When ReLi₂Br₄Cl₂ (P1̄) is calculated with GGA-PBEsol (remark: not the ground state; doubtful: it includes the strain energy of another functional's geometry), the energy of formation is -1.10 eV/atom. When ZnLiRbO₂ (I4̄m2) is calculated with DFT-LDA, the energy of formation is -1.76 eV/atom. When CdZnSnSe4 (I-4) is calculated with mBEEF, the energy of formation is -0.54 eV/atom. We ran GGA-PBEsol on PbZn3STe3 (R3m) and found that its energy of formation is -0.34 eV/atom. When SnTeHBr (R3m) is calculated with r2SCAN+D3(BJ), the energy of formation is -0.03 eV/atom. When Ni₃RuSi₈ (Pm3̄m) is calculated with HSE06 hybrid DFT (remark: doubtful: it includes the strain energy of another functional's geometry), the energy of formation is -0.42 eV/atom. We ran PET-OMat-S+D3(BJ) (machine-learned potential) on Al₂Ga₂In₃As₇ (R3m) and found that its energy of formation is -0.24 eV/atom. We ran SCAN+rVV10 on MoZnS₄ (P2/c) (remark: doubtful: the cell isn't fully relaxed) and found that its energy of formation is -0.48 eV/atom.